monoclinic BaCa3Sb4Sn2 in C2, no. 5; PBEsol; density of states within about 0.2 eV of the Fermi level 0.378 states/eV per atom
monoclinic AsCu3Se4 in Pm, no. 6; LDA; density of states within about 0.2 eV of the Fermi level 0.615 states/eV per atom
Fe2Pt5Ni3 in C2/m, +2% uniaxial strain along [010]; r²SCAN; density of states within about 0.2 eV of the Fermi level 0.745 states/eV per atom; spin polarisation near the Fermi level -55.00 %; largest spin moment on one atom 3.254 μB
orthorhombic AgAl2Pd6 in Fmmm, no. 69; MS-B86bl; density of states within about 0.2 eV of the Fermi level 0.355 states/eV per atom
tetragonal AuHgSc in P4/mmm, no. 123, fixed ScAuAg cell; PBEsol; density of states within about 0.2 eV of the Fermi level 0.446 states/eV per atom
tetragonal AsCoO6Sr2 in I4/m, no. 87; BLYP (remark: not the ground state); density of states within about 0.2 eV of the Fermi level 0.549 states/eV per atom; spin polarisation near the Fermi level -76.60 %; largest spin moment on one atom 2.734 μB
trigonal Re3S4Se2 in P3m1, no. 156; HSE06+D3(BJ); density of states within about 0.2 eV of the Fermi level 0.469 states/eV per atom
orthorhombic Cr2HgN in Pmmn, no. 59, fixed Cr2AuN cell; r²SCAN; density of states within about 0.2 eV of the Fermi level 0.714 states/eV per atom; spin polarisation near the Fermi level 53.92 %; largest spin moment on one atom 2.583 μB
Zr4HfSiN2 in P-6m2, on the lattice of Ti4HfSiN2; vdW-DF3-opt2; density of states within about 0.2 eV of the Fermi level 0.486 states/eV per atom
Gd2AgZn in P4/mmm, -2% biaxial strain in the (001) plane; PBEsol; density of states within about 0.2 eV of the Fermi level 0.914 states/eV per atom; mean Fermi velocity 2.730 10⁵ m/s; spin polarisation near the Fermi level 11.99 %; largest spin moment on one atom 7.123 μB; energy relative to the unstrained cell 4.721 meV/atom; mean in-plane stress, positive in tension -1.520 GPa
hexagonal AuMgP in P6_3/mmc, no. 194, at p = 4 GPa; HSE06; density of states within about 0.2 eV of the Fermi level 0.067 states/eV per atom
AlB2-type B2Hf in P6/mmm, no. 191, under uniaxial strain of +2% in the [0001] direction; r²SCAN; density of states within about 0.2 eV of the Fermi level 0.098 states/eV per atom; energy relative to the unstrained cell 5.062 meV/atom; uniaxial stress, positive in tension 8.382 GPa
Ti3Hf3C4 in P3m1, on the lattice of Ti3V3C4; LDA; density of states within about 0.2 eV of the Fermi level 0.275 states/eV per atom
AuHgS in Cmcm; LDA; density of states within about 0.2 eV of the Fermi level 0.554 states/eV per atom
orthorhombic CuIrNbRu in Pmmm, no. 47, under biaxial strain of +1.2% in the (001) plane; optB88-vdW; density of states within about 0.2 eV of the Fermi level 0.954 states/eV per atom; mean Fermi velocity 2.860 10⁵ m/s; energy relative to the unstrained cell 4.111 meV/atom; mean in-plane stress, positive in tension 3.841 GPa
cubic Au2GaMg in Fm-3m, no. 225, under biaxial strain of +2.4% in the (001) plane; mBEEF; density of states within about 0.2 eV of the Fermi level 0.255 states/eV per atom
orthorhombic As4Y3Zr in Cmmm, no. 65; r²SCAN; density of states within about 0.2 eV of the Fermi level 0.234 states/eV per atom; shear modulus (Hill average) 63.02 GPa; Young's modulus (Hill average) 154.0 GPa; Poisson's ratio (Hill average) 0.222; longitudinal speed of sound in a polycrystal 5.490 km/s; transverse speed of sound in a polycrystal 3.284 km/s
orthorhombic Cu4InSbSn2 in Pmm2, no. 25; r²SCAN; density of states within about 0.2 eV of the Fermi level 0.322 states/eV per atom
cubic GaMgPd2 in Fm-3m, no. 225; r²SCAN; density of states within about 0.2 eV of the Fermi level 0.372 states/eV per atom; mean Fermi velocity 9.216 10⁵ m/s; shear modulus (Hill average) 32.35 GPa; Young's modulus (Hill average) 89.86 GPa; elastic constant C11 147.0 GPa; elastic constant C12 128.3 GPa
PdCd in Pm-3m, on the lattice of PdIn; PBEsol; density of states within about 0.2 eV of the Fermi level 0.409 states/eV per atom
cubic HgTa3 in Pm-3n, no. 223; OFR2 (remark: doubtful); density of states within about 0.2 eV of the Fermi level 1.578 states/eV per atom
B1 SeY, under uniaxial strain of +0.8% in the [001] direction; M06-SX; density of states within about 0.2 eV of the Fermi level 0.401 states/eV per atom; mean Fermi velocity 10.55 10⁵ m/s; energy relative to the unstrained cell 0.826 meV/atom; uniaxial stress, positive in tension 1.500 GPa
monoclinic La2Pd5PtSi in Cm, no. 8; r²SCAN; density of states within about 0.2 eV of the Fermi level 0.369 states/eV per atom
orthorhombic Al4GaSiY2 in Amm2, no. 38; HSE06; density of states within about 0.2 eV of the Fermi level 0.181 states/eV per atom
tetragonal CoFeMnNi in I-4m2, no. 119; LDA; density of states within about 0.2 eV of the Fermi level 1.292 states/eV per atom; mean Fermi velocity 2.345 10⁵ m/s; spin polarisation near the Fermi level 21.33 %; shear modulus (Hill average) 147.1 GPa; Young's modulus (Hill average) 374.2 GPa; elastic constant C11 366.1 GPa; vs experiment: CoFeMnNi (Fm-3m): shear modulus = 77 GPa (polycrystal)
monoclinic GeSn3W2 in Cm, no. 8, applied [010]–[001] shear of +4.5%; r²SCAN; density of states within about 0.2 eV of the Fermi level 0.211 states/eV per atom; energy relative to the unstrained cell 15.79 meV/atom; shear stress 6.086 GPa
hexagonal AlFeGaTa6 in P-6, no. 174, under uniaxial strain of -0.5% in the [0001] direction; PBEsol; density of states within about 0.2 eV of the Fermi level 0.615 states/eV per atom; energy relative to the unstrained cell 0.120 meV/atom; uniaxial stress, positive in tension -0.604 GPa
orthorhombic InMn5 in Cmmm, no. 65, +2% [010] uniaxial strain, lateral dimensions fixed; r²SCAN (remark: doubtful: it relaxed to a cell whose proportions differ from the given one's by over 8%); density of states within about 0.2 eV of the Fermi level 0.550 states/eV per atom; spin polarisation near the Fermi level -29.33 %; largest spin moment on one atom 4.108 μB; energy relative to the unstrained cell 2.281 meV/atom; uniaxial stress, positive in tension 1.993 GPa
orthorhombic Au5FeMnPt in Pmm2, no. 25; HSE06; density of states within about 0.2 eV of the Fermi level 0.290 states/eV per atom; spin polarisation near the Fermi level -12.48 %; largest spin moment on one atom 4.488 μB
monoclinic Nb2NiPt in P2_1/m, no. 11, fixed Hf2PtNi cell; r²SCAN; density of states within about 0.2 eV of the Fermi level 1.061 states/eV per atom
trigonal CGe4Si in P3m1, no. 156; MS2; density of states within about 0.2 eV of the Fermi level 0.089 states/eV per atom
monoclinic Al4CaPd2Si2Sr in C2, no. 5; HSEsol; density of states within about 0.2 eV of the Fermi level 0.223 states/eV per atom